According to DFT (PBEsol), Hg2ZnMg3Sr3Ba3N3 (Pmmm, orthorhombic) has a volume of 25.3 Å3/atom.
At the DFT (PBEsol) level, Co12Mn2MoV (Imm2, orthorhombic) (remark: doubtful) shows an E_form of -0.06 eV per atom.
According to rMS-RPBEl, the (110) surface of AlIr3V2 (P4/mmm, tetragonal) (5.9 Å film) (remark: doubtful: it includes the strain energy of another functional's geometry) has a γ_surf of 2.94 J m-2.
At the r2SCAN meta-GGA level, the (010) surface of SnAg2Se2Te (Cmc21, orthorhombic) (7.5 Å film) shows a VBM depth below vacuum of 5.26 eV.
According to DFT-LDA, a neutral Mg-site vacancy in Cu3NiMg2 (R-3m, rhombohedral) (24-atom cell) has a DOS near E_F (about ±0.4 eV) of 0.417 states/eV per atom.
According to r2SCAN meta-GGA, TaTiC (P3m1, trigonal) has a volume of 13.4 Å3/atom.
According to rev-vdW-DF2, In2PtMg6 (P31m, trigonal) has a DOS near E_F (about ±0.4 eV) of 0.349 states/eV per atom.
According to HSE06 hybrid DFT, the (110) surface of zincblende BePo (F-43m, cubic) (10.3 Å film) has an EA of 3.30 eV.
According to r2SCAN meta-GGA, the (100) surface of CdHg4SSe4 (I-4m2) (6.4 Å film) has an EA of 4.53 eV.
According to r2SCAN meta-GGA, ZnSnO3 (R-3c) has an E_form of -1.76 eV per atom.
According to rVV10, Pb incorporated on the Sn sublattice in Sn2TaS4Se2 (P-3m1, trigonal) (1 in 8) has a DOS near E_F (about ±0.4 eV) of 0.341 states/eV per atom.
At the DFT-LDA level, a neutral Tl self-interstitial in pseudo-hollandite Cr5TlSe8 (28-atom cell) shows a total magnetization of the cell of 31 μ_B and a largest local spin magnetic moment μ_spin of 3.424 μ_B.